Calculated properties

formula, symmetry, case, method, remark, result
the aqueous oxidation of the Ge-H bond of GeH(SiH3)2-H (a cluster model of SiGe) by H2O2, -, "3 further explicit waters, etchant at 1 mol/L, one-step oxidation", r²SCAN-D4/SMD//B3LYP-D4, this method missed its lab check, "G_rel of the reactant complex (RC) at 25 °C, with the infinitely separated reactants set to zero 29.0 kJ/mol; free energy of activation relative to isolated reactants at 25 °C for germanium–oxygen and hydrogen–oxygen bond formation with germanium–hydrogen and oxygen–oxygen bond cleavage and transfer of 4 H 87.8 kJ/mol; Gibbs free energy of the product complex relative to the separated reactants at 25 °C -329.4 kJ/mol"
gaseous Al(O)H, -, name: hydridooxoaluminium, binary-encounter-Bethe (BEB) theory on Hartree-Fock orbitals with an ωB97M-V threshold, not checked against measurements, total electron-impact ionization cross section at 10 eV 0.0200 Å²; total electron-impact ionization cross section at 12 eV 0.438 Å²; total electron-impact ionization cross section at 15 eV 1.21 Å²; total electron-impact ionization cross section at 20 eV 2.51 Å²; total electron-impact ionization cross section at 30 eV 4.13 Å²; total electron-impact ionization cross section at 50 eV 5.31 Å²
a-InGaZnO (In:Ga:Zn = 3:1:2), -, "O atom (bonded to 3 In and 1 Ga; 3.29 Å from the defect) at an O vacancy holding two H (charge 0; as two H on metals; the missing O was bonded to 2 In, 1 Ga and 1 Zn; nearest metals In at 2.1 Å, In at 2.1 Å, Ga at 2.3 Å, Zn at 2.8 Å and Ga at 3.3 Å)", HSE06 on r²SCAN geometries, such values missed their lab check; a learned potential made the glass; includes a lasting rearrangement of the glass, C_Q(¹⁷O) -3.94 MHz
Hf0.5Zr0.5O2 (polar orthorhombic Pca2₁) doped with La on 6.25% of the cation sublattice and charge-balanced by vacancies on 1.56% of O sites, -, "(111) film, εxx = εyy = 0%, single SQS cell (Hf15Zr15La2O63), lowest unconstrained switching pathway found, 32 f.u. switched", HSE06 on r²SCAN+rVV10 geometries, not checked against measurements, "transition-state energy for polarization switching, relative to the initial polar state 53.1 meV per formula unit"
amorphous InGaZnO4 (a-InGaZnO4), -, "O atom (bonded to 1 In, 1 Ga and 2 Zn; 3.62 Å from the defect) at an O vacancy holding one H (charge -1; as H on metal; the missing O was bonded to 1 In, 1 Ga and 2 Zn; nearest metals Ga at 1.7 Å, Zn at 2.0 Å, Zn at 2.4 Å, In at 3.1 Å and Ga at 3.2 Å)", HSE06 on r²SCAN geometries, "such values missed their lab check; a learned potential made the glass; it may ionize in a larger cell; metals trap two of the electrons, and in HSE06 such forms are almost never as stable as charge +1", C_Q(¹⁷O) 2.84 MHz
"Rh_6 on Ru(0001)-(2×2)-O (0.25 ML, hcp sites)", -, before reaction with the surface, GGA-PBEsol, "the same calculation in r2SCAN+rVV10 missed its lab check; a larger cell may hold a lower, longer shape; rests on an intact structure that is metastable against reacting with the surface", energy of the heaped or upright form less the flat-lying form 1.20 eV
hydrogen interstitial (H_i) in a-In-Ga-Zn-O with In:Ga:Zn = 4:1:1, -, "number of atoms: 174, sample index: 1", HSE06, a learned potential made the glass; not checked against measurements; the RPA puts such levels lower in energy, "(+1/-1) CTL below the CBM (minimum-energy site for each charge, hydridic H only at -1) -1.37 eV; energy of the conduction band minimum relative to the (+1/-1) transition level, between each charge state's most favourable site -0.97 eV"
cubic GaAs (gallium arsenide), "F-43m, no. 216", "1/2[1-10](111) slip, on the shuffle plane, 3% out-of-plane compression, constant-stress work term included", PBEsol on r²SCAN geometries, not checked against measurements, "γ_usf, relaxed parallel as well as perpendicular to the slip plane 1010 mJ/m²"
polar orthorhombic hafnium oxide, "Pca2_1, no. 29", "O_i center, charge -1, spin 1/2, about C1 symmetry, nucleus: Hf with 7 O at 2.05 to 2.21 Å, 2.07 Å from the atom with the most spin", PBEsol on HSE06 geometries, this charge is never the stable one; the electron may be partly the host's own; the isotropic part lacks core polarization, ¹⁷⁷Hf Fermi contact hyperfine interaction -7.72 MHz; ¹⁷⁷Hf anisotropic hyperfine parameter b (A∥ = a + 2b) -0.34 MHz
zinc-blende GeSi, "F-43m, no. 216", "In_Ge center, ordered host, defect in charge state -1", HSE06 (partly with r²SCAN force constants) + T-matrix, "not checked against measurements; the real, disordered material conducts heat much less well", ν_res for phonon scattering 2.3 THz
α-alumina, "R-3c, no. 167", "Ru_Al center, total magnetic moment 2 μB for q = -3 and 1 μB for q = -4, metastable configuration at q = -3", DD-r²SCAN, one charge is never the lowest (negative U); an unsure charge correction, mass-weighted atomic displacement between the relaxed -3 and -4 charge states 9.47 amu^½ Å; largest atomic displacement between the -3 and -4 charge states 1.19 angstrom
gas-phase ion-pair formation e⁻ + MoMeCl2 → MoCl2⁻ + CH3⁺ + e⁻, -, -, r²SCAN-D4//ωB97X-D3(BJ), not checked against measurements, 0 K thermochemical limit for the reaction 10.20 eV
AlN (aluminum nitride), -, "B_Al center, direction-averaged value for charge-neutral defects", r²SCAN + T-matrix and Boltzmann transport, this method missed its lab check, "phononic thermal conductivity at room temperature with 1 × 10¹⁷ defects per cubic centimeter 344 W/mK; lattice thermal conductivity (LTC) with 1 × 10^18 defects/cm^3 at room temperature 343 W/mK; kL (300 K, defect conc. 1e19 cm⁻³) 331 W/mK; lattice thermal conductivity at room temperature for a defect concentration of 1 × 10²⁰ cm⁻³ 260 W/mK; lattice thermal conductivity at room temperature for a defect concentration of 1 × 10²¹ cm⁻³ 135 W/mK"
amorphous In-Ga-Zn oxide (In:Ga:Zn = 1:3:2), -, "Ga atom (neighbours O at 1.81, 1.85 and 1.85 Å; nearest metal In at 2.83 Å; 2.79 Å from the defect) with the most spin in its sphere at an O vacancy holding one H (charge 0; as H on metal; the missing O was bonded to 2 Ga and 1 Zn; nearest metals Ga at 1.7 Å, Zn at 2.0 Å, Ga at 2.8 Å, Ga at 3.3 Å and Ga at 3.3 Å)", HSE06 on r²SCAN geometries, not checked against measurements; a learned potential made the glass; it may ionize in a larger cell; this method's Ga and In couplings were 30 to 70% too small in two measured radicals; the isotropic part lacks core polarization; this form is never the stable one in HSE06, "isotropic hyperfine coupling a_iso of gallium-69 1966 MHz; principal hyperfine parameter Aii(⁶⁹Ga), smallest by absolute value 1899 MHz; intermediate-magnitude ⁶⁹Ga A-tensor principal component 1903 MHz; largest-magnitude principal component of the gallium-69 hyperfine interaction 2095 MHz"
amorphous Ga-Zn oxide (Ga:Zn = 1:5), -, "O atom (bonded to 2 Ga and 1 Zn; 3.05 Å from the defect) at interstitial H (charge -1; as H on metal; nearest metals Zn at 1.6 Å, Zn at 1.8 Å, Zn at 2.6 Å, Ga at 2.9 Å and Zn at 3.2 Å)", r²SCAN, "not checked against measurements; a learned potential made the glass; usually not the lowest form at this charge; without the cell's charged background, about 0.2 eV higher per unit of positive charge; with the core hole its sign may differ", "O 1s binding energy shift without final-state effects, relative to the O average in the defect-free film 0.24 eV; initial-state contribution to the O 1s binding energy shift, referenced to the same atom with no defect present 0.02 eV"
nitrogen-on-oxygen substitutional defect in amorphous indium-gallium-zinc oxide (In:Ga:Zn molar ratio of 4:2:3), -, "O site, d(In–O) = 2.07, 2.10, 2.17 Å in the defect-free cell", HISS, "a learned potential made the glass; not checked against measurements, and a related check on crystals missed; a single hole may be bound too weakly; one site in one model", transition level ε(1+/0) measured down from the CBM 1.04 eV; transition level ε(0/1-) measured down from the CBM 0.51 eV; transition level ε(1+/0) measured from the VBM 2.11 eV; transition level ε(0/1-) measured from the VBM 2.64 eV
bulk LaF3, P-3c1, etch reaction LaF3(s) + 2 PMe3(g) → LaF3(PMe3)2(g), rev-vdW-DF2//r²SCAN+rVV10, only r2SCAN+rVV10 has a lab check's verdict, net reaction energy per atom removed 2.48 eV
bare TiO2(101) (anatase), -, "reaction SiMe3(NMe2) → SiMe3* + NMe2* (dissociative adsorption), 1.16 nm² surface cell", HSE06-D3(BJ)//r²SCAN+rVV10, r2SCAN+rVV10 missed its lab check on barriers, "surface reaction barrier from the adsorbed reactant, E_act 0.75 eV; saddle-point energy relative to the separated reactants -0.63 eV; barrier for the reverse reaction 0.82 eV; energetic span of the reaction path (largest rise from any state to a later one) 0.75 eV"
"silicon (100)-(2×1) with a single chlorine on each dimer atom, after 5.1 Cl per nm² are replaced by fluorine", -, "removal of one surface atom as SiF4(g), 1.18 nm² surface cell", rev-vdW-DF2//r²SCAN+rVV10, not checked against measurements; an upper bound, "energy cost of removal at the easiest site found, with any ligands abstracted from the surface 3.81 eV"
clean W(110), -, "reaction Mo(MeCp)(CO)2(NO) → O* + C8H7MoNO2* (Mo(MeCp)(CO)2(NO) = dicarbonyl(methylcyclopentadienyl)(nitrosyl)molybdenum) at a full inhibitor layer of acetic acid (bound by AcOH → C2H3O2* + ½ H2; 7.4 per nm²), less one molecule per cell,, 1.48 nm² supercell", r²SCAN+rVV10, -, partial charge of the reacting W atom at the transition state from Bader analysis 0.65 e; partial charge of the reacting N atom at the transition state from Bader analysis -0.57 e; partial charge of the reacting O atom at the transition state from Bader analysis -0.76 e
SiGe (F-43m) at a substitutional In doping level of 3.7×10²⁰ cm⁻³ (Si-site dopant fraction x = 1.56%), -, "ordered-alloy model without spin-orbit coupling, periodic arrangement of neutral dopant atoms, undoped bulk r2SCAN cell dimensions", r²SCAN, not checked against measurements, rigid-band EV − EF of the undoped host at the same hole density 0.190 eV; rigid-band density of states at the Fermi level of the undoped host at the same hole concentration 3e+21 per eV per cm³
bare RuAl (110) substrate, -, "C atom (in C2H5Ga; bonded to 3 H and C) of reacted GaEt3 (split into C2H5Ga (on Al and Ru) and 2 × C2H5 (on Ru)), adsorption density 1.00 nm⁻²", r²SCAN+rVV10, other products may be lower, "carbon–hydrogen bond length 1.09 angstrom; d(C–C) 1.53 angstrom; height along the surface normal, measured from the adsorbate-free slab's topmost heavy atom 4.4 angstrom"
orthorhombic Al2NiLu, "Cmcm, no. 63", "structure optimized with r2SCAN, axes chosen so that b > c > a", r²SCAN + SOC + Boltzmann transport with a constant mean free path, not checked against measurements, "transverse orbital magnetoresistance Δρ/ρ at Bλ = 100 T nm (averaged over three axes) 1.3 %; transverse orbital magnetoresistance Δρ/ρ at Bλ = 1000 T nm (averaged over three axes) 33 %; longitudinal orbital MR (three-axis average, field × mean free path = 100 T nm) 0.36 %; longitudinal orbital MR (three-axis average, field × mean free path = 1000 T nm) 8.6 %"
wurtzite AlN with Lu on 16.7% of the cation sites, -, "stress-free, one quasi-random Al40Lu8N48 cell, single domain", HSE06, the same calculation in r2SCAN+rVV10 missed its lab check, "piezoelectric strain constant d33 10.0 pm/V; piezoelectric strain constant d31 -4.1 pm/V; piezoelectric strain constant d15 -3.1 pm/V; effective d33,f of a film clamped by its substrate, along c 6.55 pm/V"